Simulation summary

| formula | space group | case | functional | result |
|---|---|---|---|---|
| AlCuMg2 | Amm2 | - | HSE06 hybrid DFT | formation energy per atom -0.06 eV atom⁻¹ |
| Co2RhTi3 | P4/mmm | - | PBEsol+SOC | density of states N(E) averaged over approximately E_F ± 0.2 eV 1.172 states/eV per atom; largest single-site spin moment (m_max) 0.577 μ_B; maximum absolute m_orb over all atomic sites 0.025 μ_B |
| CuSr2Zn | R3m | +1.2% uniaxial deformation along [11-20] | r2SCAN meta-GGA | unit-cell edge length c 23.92 Å; density 3.838 g cm⁻³; mean nearest-neighbour (NN) spacing 2.869 Å; shortest bond length from Zn to its first coordination sphere 2.506 Å; first-shell Zn bond distance (max.) 2.528 Å; strain averaged over the two transverse directions -0.453 % |
| C6Ca2MgN6O6 | R-3 | - | optB88-vdW | formation energy per atom -1.35 eV atom⁻¹ |